Simulation summary

Calculations on gaseous S2Cl2 (name: disulfur dichloride) with B2GP-PLYP-D3(BJ)//ωB97X-D3(BJ) yield a vertical IP of 9.90 eV, an adiabatic IE of 9.30 eV and an EA_adiab of 2.12 eV.
With DD-r2SCAN, we obtain for copper replacing magnesium in cubic MgO in Fm-3m, #225 (lowest-energy configuration for each charge state) (remark: not checked against measurements) a principal value of the isotropic elastic dipole tensor, P, for q = -1 and EF = E_VBM (positive = expansive) of 5.2 eV.
Calculations on the gas-phase dissociative electron attachment e⁻ + ZrF4(NHMe2) → ZrF3(NHMe2)⁻ + F with PBE0-D3(BJ)//ωB97X-D3(BJ) (remark: not checked against measurements) yield a thermodynamic threshold (T = 0 K) of 6.34 eV.
With r2SCAN + T-matrix and Boltzmann transport, we obtain for Na on Ga's site in alpha-Ga2O3 in R-3c (charge -2, no free-carrier scattering, averaged over directions) (remark: this method missed its lab check on dopants that give free carriers; the defect's scattering is probably a little low) a number density of defects degrading the 300 K lattice thermal conductivity by 10% of 1.5e+20 cm^-3.
Calculations on a neutral Zn atom interacting with a neutral Ag atom in vacuum (collision treated classically, repulsive wall only, lowest state found, as a function of relative translational energy) with scalar-relativistic r2SCAN (remark: not checked against measurements) yield a MTCS at 100 eV of 4.36 Å², a MTCS at 300 eV of 2.75 Å², a MTCS at 1000 eV of 1.48 Å² and a MTCS at 3000 eV of 0.800 Å².
Calculations on the orthorhombic Ni₂Si (001) surface in Pnma, #62 (outer planes as cut: Ni/Si/Ni/Ni at depths of 0.0/0.6/1.0/1.9 Å, axes: 5.0 × 3.7 × 7.0 Å) with r2SCAN+rVV10//rev-vdW-DF2 (remark: not checked against measurements) yield a surface energy γ of 2.55 J m⁻².
Calculations on gold replacing silicon in α-quartz SiO₂ in P3₂21, #154 (charge +1, spin 1, about C1 symmetry, nucleus: Si with 4 O at 1.60 to 1.67 Å, 3.2 Å from the atom with the most spin, mean of 2 alike) with DFT-HSE06 (remark: the isotropic part lacks core polarization) yield an isotropic part of the ²⁹Si hyperfine tensor of 7.80 MHz and an anisotropic ²⁹Si hyperfine constant b (A∥ = a + 2b) of -0.26 MHz.
With HISS, we obtain for a dangling bond of C3≡Si• type near the Al₂O₃/4H-SiC(0001) interface (0.9 Å into the 4H-SiC from interface 1, the Si face, (0001), of 4H-SiC against Al2O3, Fermi level at the VBM of 4H-SiC, against H2 molecules) (remark: one site in one model; not checked against measurements) a formation energy in charge state +1, referenced to the H-passivated site of -0.27 eV, a formation energy in charge state 0, referenced to the H-passivated site of 1.70 eV and a formation energy in charge state -1, referenced to the H-passivated site of 4.74 eV.
Calculations on the reaction [C2H5O]* + Hf(NMe2)4 → NMe2* + [C2H5O]Hf(NMe2)3 (Hf(NMe2)4 = tetrakis(dimethylamido)hafnium) at a full inhibitor layer of ethanol (bound by EtOH + OH* → C2H5O* + H2O; 5.4 per nm²), less one molecule per cell, on amorphous Al2O3 with 7.2 OH per nm² (1.11 nm² cell, gas at 10 Pa) with transition-state theory on optB88-vdW//r2SCAN+rVV10 (remark: not checked against measurements; from a constrained structure, not a true saddle; one patch of a glass that a learned potential made; the separated products may be too high; the slab has a lower form; with estimated vibrations) yield a log10(r_net / s⁻¹) per site at 150 °C, competing reactions neglected of -7.3, a log10(r_net / s⁻¹) per site at 250 °C, competing reactions neglected of -7.0 and a log10(r_net / s⁻¹) per site at 350 °C, competing reactions neglected of -6.7.
Calculations on the perovskite compound NaTaO₃ ((001) film at +3% biaxial strain, space group Cc, pseudocubic axes a ≤ b, single domain at 0 K and fixed strain) with DFT-PBEsol (remark: the same calculation in r2SCAN+rVV10 missed its lab check; a very soft mode makes the permittivity uncertain normal to the film; the cell is polar, so this may be a frozen ferroelectric's response; the soft mode is very sensitive to the pseudopotentials) yield a directionally averaged static relative permittivity εr of 62.6, a static εr perpendicular to the film surface of 62.2, a total (electronic + ionic) dielectric constant along a of 62.2, a static dielectric tensor component εbb of 63.3 and a static εr along c of 62.2.
Calculations on the aqueous cleavage of the Ge-H bond of GeH3-H by OH⁻ (3 further explicit waters, etchant at 1 mol/L, associative path) with r2SCAN-D4/SMD//B3LYP-D4 (remark: this method missed its lab check; no saddle was found, so a constrained structure stands in for it) yield a Gibbs energy at 25 °C of the second transition state, where the germanium–hydrogen bond breaks, referenced to infinitely separated reactants of 116.5 kJ mol⁻¹.
Calculations on (2,4-dimethylpentadienyl)(ethylcyclopentadienyl)ruthenium adsorbed on bare W(110) (non-dissociative adsorption, θ = 0.88 nm⁻²) with r2SCAN+rVV10 (remark: this method missed its lab check; partly dissociated, with a bond stretched by over 18%) yield an adsorbate binding energy Eb (more negative = stronger binding) of -3.94 eV.
With RPBE//rev-vdW-DF2, we obtain for ScI3 in R-3 (remark: not checked against measurements) a ΔGf(200 °C) from Sc(s) and I2(g, 1 bar), harmonic approximation of -0.959 eV per atom, a ΔGf(300 °C) from Sc(s) and I2(g, 1 bar), harmonic approximation of -0.901 eV per atom and a ΔGf(400 °C) from Sc(s) and I2(g, 1 bar), harmonic approximation of -0.844 eV per atom.
Calculations on rutile TiO2 ((100) film clamped to the lattice of IrO2, space group Pnn2) with DFT (LDA) (remark: not checked against measurements) yield a strain energy referenced to the fully relaxed, stress-free cell of 153.9 meV per formula unit, a mean in-plane stress (positive for tension) of 8.1 GPa, an in-plane lattice-mismatch strain via basal parameter a (negative if compressive) of -2.46 % and an in-plane strain ε∥ applied via c (> 0 for tension) of 7.55 %.
With ωB97M(2)//PBE0-D3(BJ), we obtain for the gas-phase reaction Cr(CO)5(PEt3) → Cr(CO)5 + PEt3 (remark: this method missed its lab check) a bond dissociation enthalpy, ΔH_298 of 238.6 kJ mol⁻¹.
With DFT-r2SCAN, we obtain for cubic Ta in Im-3m, #229 (relaxed shear on the (112) plane in the [-1-11] direction at a fixed hydrostatic pressure of −2 GPa, stress and strain measured from equilibrium at that pressure) (remark: past the first instability in r2SCAN) a shortest Ta–Ta bond length at peak stress among bonds present in the unstrained crystal of 2.77 angstrom and a max. Ta-Ta interatomic distance at max. stress (zero-strain neighbor list) of 3.64 angstrom.